Simulation summary

compound, space group, case, theory, remark, result
Na2CuF4, P21/c, -, DFT (r2SCAN), -, magnetic moment 0.14 μ_B/atom
RhAs, Pnma, "(100) surface, 11.2 Å film", SevenNet-l3i5 (machine-learned potential), -, surface energy σ 0.99 J/m²
tetragonal Zn4S3Te, P-4m2, "Al on the Zn site (AlZn) (next to 4 S), 1 in 16", AK13, -, calculated widest DOS gap near the Fermi level EF 2.237 eV; calculated HOMO-LUMO energy gap ΔEHL 0.000 eV
orthorhombic Hg3ZnS2Se2, Pmm2, "neutral vacant Se site (VSe), 32-atom cell, from the pure elements", DFT (r2SCAN), -, formation energy 1.48 eV
Sc2ZrZn, P4/mmm, "neutral Zr-on-Zn antisite, 32-atom cell, from the pure elements", DFT (LDA), doubtful: it includes the strain energy of another functional's geometry, formation energy 1.90 eV
KAuS3, C2/c, "Sr substituting for K, 1 in 6", vdW-DF3-opt1, doubtful: it includes the strain energy of another functional's geometry, substitutional energy -0.66 eV
Sc2Co2GeSi, P4mm, -, DFT (r2SCAN), -, density of states within about 0.4 eV of the Fermi energy 0.609 states/eV per atom; modulus of rigidity (Hill average) 77.23 GPa; Hill-averaged Young's modulus 192.0 GPa; single-crystal elastic constant C11 228.6 GPa; single-crystal elastic constant C12 84.76 GPa; single-crystal elastic constant C13 76.09 GPa
cubic Cu4InSb, F-43m, "Ge on the Sb site (GeSb), 1 in 4", hybrid DFT (HSE06), doubtful: it includes the strain energy of another functional's geometry, substitutional energy -0.01 eV
tetragonal PtNi3Al4, I4/mmm, "neutral vacant Al site (VAl) (next to 6 Al, 6 Ni and 2 Pt), 32-atom cell", r2SCAN+SOC, -, density of states within about 0.4 eV of the Fermi energy 0.450 states/eV per atom
Sc2RuSn, -, "(110) thin film, about 9 Å thick (on the ordered crystal's own axes), with Fe for the outermost Ru", DFT-PBEsol, -, mean nearest-neighbor separation 2.734 Å; thickness d from the bottommost to the topmost atom 7.024 Å; substituent–host NN distance in the slab 2.504 Å
monoclinic Cd3HgZn4S8, Pm, "neutral vacant Cd site (VCd) (site 1 of 3), 32-atom cell", DFT (r2SCAN), -, average displacement of first-nearest-neighbor atoms away from the defect site -0.137 Å; maximum change in position of a host atom 0.269 Å
tetragonal Ru4GeSi3, P4/mmm, "Ga on the Ge site (GaGe), 1 in 4", DFT (r2SCAN), doubtful, substitutional energy -0.61 eV